According to r²SCAN+rVV10, C14H9Cl2N (P-1) has a ∂E_g/∂p of -92.6 meV/GPa, a calculated slope of E_g versus the natural logarithm of volume of 1.09 eV, a calculated direct band gap deformation potential ∂E_g,dir/∂ln V of 1.01 eV and a hydrostatic bulk modulus of 11.8 GPa.
At the r²SCAN+U level, CoAgTeO6 (Cc) shows a m_e* at 27° from a of 1.9 m_e, an electron effective mass along b of 2.7 m_e and a m_e* (2° from [101]) of 3.2 m_e.